## monoclinic Mg3CdZn2Te3S3 [Pm, #6]
DFT-r2SCAN results
remark: doubtful: it includes the strain energy of another functional's geometry
energy of mixing from Mg3CdZn2S6 and Mg3CdZn2Te6 in the R3m structure: 46.45 meV/atom